Calculated properties

eta-Sn4Au (No. 68); DFT (r2SCAN); first-shell Au bond distance (max.): 2.903 Å
Ir2Au3PtFe2 (No. 47), +1.6% biaxial strain in the (010) plane; DFT-PBEsol; first-shell Au bond distance (max.): 2.806 Å; ε_zz (z normal to the (010) plane): -2.098 %
Zn5Au2Y (No. 71), -1.5% biaxial strain in the (001) plane; DFT (r2SCAN); first-shell Au bond distance (max.): 2.676 Å; ε_zz (z normal to the (001) plane): 1.533 %
Au2GeSe3 (Cmc21); r2SCAN+D3(BJ); first-shell Au bond distance (max.): 2.442 Å
CrAu5 (C2/m), +2% uniaxial strain along [001]; DFT-PBEsol; first-shell Au bond distance (max.): 2.906 Å; mean transverse normal strain: -0.708 %
Au2SrGeO4 (No. 23), -1% uniaxial strain along [010]; hybrid DFT (HSE06); first-shell Au bond distance (max.): 2.056 Å; mean transverse normal strain: 0.294 %
C8H20AuF6N4P (No. 12), at 3 GPa; HSE06+D3; first-shell Au bond distance (max.): 2.040 Å; relative change in volume ΔV/V_0: -12.99 %
Au5Ag5Pt2 (No. 47), +2% uniaxial strain along [010]; DFT (r2SCAN); first-shell Au bond distance (max.): 2.948 Å; mean transverse normal strain: -0.772 %
Bi2InAu2 (No. 11), +1.6% biaxial strain in the (100) plane; DFT-PBEsol (remark: doubtful); first-shell Au bond distance (max.): 3.302 Å
AuAg2Pt3Mg6Ba3 (No. 42), -1.5% biaxial strain in the (010) plane; DFT (r2SCAN); first-shell Au bond distance (max.): 2.837 Å; ε_zz (z normal to the (010) plane): 1.487 %
ordered Hf0.5Ti0.5Au4Zn3 (No. 65), +2.4% uniaxial strain along [100]; DFT (r2SCAN); first-shell Au bond distance (max.): 3.305 Å; mean transverse normal strain: -1.028 %
AuIr5 (No. 65), +1% biaxial strain in the (100) plane; DFT (r2SCAN); first-shell Au bond distance (max.): 2.830 Å; ε_zz (z normal to the (100) plane): -0.913 %